Simulation summary

r2SCAN+rVV10 gives ordered Sc2BiSb0.5As0.5 (P2/m) a D(E_F) with spin-orbit interaction of 0.17 per eV per atom. r2SCAN+rVV10 gives BaPdAuBi2 (P21/m) a D(E_F) with spin-orbit interaction of 0.38 per eV per atom. r2SCAN gives ZrTi2Ir2In3 (Amm2) a D(E_F) with spin-orbit interaction of 0.25 per eV per atom. r2SCAN predicts that Ni3Bi2 (Ibam) has a D(E_F) with spin-orbit interaction of 0.98 per eV per atom. r2SCAN+rVV10 gives Rb2TlPuSe4 (P2/m) a D(E_F) with spin-orbit interaction of 0.53 per eV per atom. r2SCAN+rVV10 predicts that Hg2InCl (Cmcm) has a D(E_F) with spin-orbit interaction of 0.13 per eV per atom. r2SCAN+rVV10 gives CrTiTe4 (P2/m) a D(E_F) with spin-orbit interaction of 0.33 per eV per atom. r2SCAN+rVV10 gives Sn2TeSe2 (R-3m) a D(E_F) with spin-orbit interaction of 0.44 per eV per atom. r2SCAN gives K2TlCuF6 (Fm-3m) a D(E_F) with spin-orbit interaction of 0.04 per eV per atom. r2SCAN gives AuIr2S4 (Fd-3m) a D(E_F) with spin-orbit interaction of 0.63 per eV per atom. r2SCAN gives Ti5NbIr2 (P-4m2) a D(E_F) with spin-orbit interaction of 0.91 per eV per atom and an atomisation energy per atom including spin-orbit effects of 5.91 eV/atom. r2SCAN gives K2PuZrS4 (P2/m) a D(E_F) with spin-orbit interaction of 0.41 per eV per atom. r2SCAN predicts that Pt2Ag6Au (C2/m) has a D(E_F) with spin-orbit interaction of 0.28 per eV per atom. r2SCAN predicts that Co3Pd3Pt2 (Cmmm) has a D(E_F) with spin-orbit interaction of 0.63 per eV per atom. r2SCAN predicts that Cu3SbSe4 (Pmn2_1) has a D(E_F) with spin-orbit interaction of 0.24 per eV per atom. r2SCAN predicts that Ni3Pd3Sn2 (Pmmm) has a D(E_F) with spin-orbit interaction of 0.43 per eV per atom. r2SCAN gives BaAuInAl2 (I4mm) a D(E_F) with spin-orbit interaction of 0.39 per eV per atom. r2SCAN+rVV10 gives Fr2YbInI6 (Fm-3m) a D(E_F) with spin-orbit interaction of 0.80 per eV per atom. r2SCAN predicts that Y2Ta4In3C3 (C2/c) has a D(E_F) with spin-orbit interaction of 0.40 per eV per atom. r2SCAN predicts that VNi5Pt2 (Pbam) has a D(E_F) with spin-orbit interaction of 1.21 per eV per atom and an atomisation energy per atom including spin-orbit effects of 4.94 eV/atom. r2SCAN gives Hf2GaC (R3m) a D(E_F) with spin-orbit interaction of 0.22 per eV per atom. r2SCAN predicts that GdPtAs (P6_3/mmc) has a D(E_F) with spin-orbit interaction of 0.19 per eV per atom. r2SCAN predicts that Cu6CoSnS8 (F-43m) has a D(E_F) with spin-orbit interaction of 0.71 per eV per atom. r2SCAN predicts that Ba2Sn8Sb (P-1) has a D(E_F) with spin-orbit interaction of 0.42 per eV per atom.